C8H2Cl4O4 (C2/m, no. 12) / rVV10 / mean distance between the Cl site and its first-shell neighbors 1.731 Å
SrTaCl7 (P21/m, no. 11) / DFT (r2SCAN) / mean distance between the Cl site and its first-shell neighbors 2.464 Å
C7H5ClO2 (P21) / HSE06+D3 / mean distance between the Cl site and its first-shell neighbors 1.733 Å
C10H10Cl6IN2P (C2/m, no. 12) / r²SCAN+D3(BJ) / mean distance between the Cl site and its first-shell neighbors 2.161 Å